1. Fe5O8 [#12], (100)-oriented surface, d_slab = 9.5 Å: PBEsol net spin moment 1.1 μB per atom
2. FeCo4, (0001)-oriented film, roughly 8 Å in thickness, a {111} face of the cubic parent, outermost cobalt substituted with manganese: PBEsol net spin moment 2.3 μB per atom
3. SrCoZnP [#129], (101)-oriented surface, d_slab = 3.5 Å: PBEsol net spin moment 0.0 μB per atom
4. NiCO5 [#1]: TASK (remark: doubtful: the run may have ended in a false, metastable or unconverged electronic or spin state) net spin moment 0.3 μB per atom
5. HfMoO4 [Cmmm], (100) surface, 6.7 Å film: HSE06 net spin moment 0.3 μB per atom
6. Y2CoAl [P4/mmm], (110) surface, 4.8 Å film: WC net spin moment 0.1 μB per atom
7. TiPt2Al4 [#166], (11-20)-oriented surface, d_slab = 10.7 Å: MVS net spin moment 0.0 μB per atom
8. WCoPt2 [I4/mmm], (100) surface, 3.8 Å film: PBEsol net spin moment 0.2 μB per atom